Computed values

Compound	System	Method	Remark	E_B(Ru 3d5/2) − E_B(substrate Ru 3d5/2) [eV]	Initial-state Ru 3d5/2 chemical shift referenced to the substrate signal [eV]	Screening component of the substrate-referenced ruthenium 3d5/2 binding-energy shift [eV]
pristine RuAl (110) facet	surface Ru atom (bonded to 6 Al and 4 Ru, and to F and Ta of the adsorbate; 0.1 Å above the adsorbate-free surface's top heavy atom; one of 2 alike) beside intact adsorbed TaF5, θ = 1.00 nm⁻²	r²SCAN ΔSCF on r²SCAN+rVV10 geometries	its lab check passed, but had no case like this	0.19	0.23	-0.04